Calculated properties

transition-state theory on optB88-vdW//r²SCAN+rVV10 (no better than guessing on published processes) gives the initial uptake of MoO2Cl2 after the inhibitor trimethoxy(phenyl)silane (100 Pa; a layer with a one-molecule gap in each cell wherever it stays) on bare Mo(110) versus amorphous SiO2 with 4.1 OH per nm² (precursor at 10 Pa) (remark: r2SCAN+rVV10 missed its lab check on sticking probabilities; first steps on ideal surfaces, not a film's selectivity; one patch of a glass that a learned potential made; the slab has a lower form; this approach missed its lab check on selectivity; uptake on Mo(110) may be too high) a log10 of the uptake selectivity for Mo(110) over SiO2 (ratio of rates) at 250 °C of 2.7.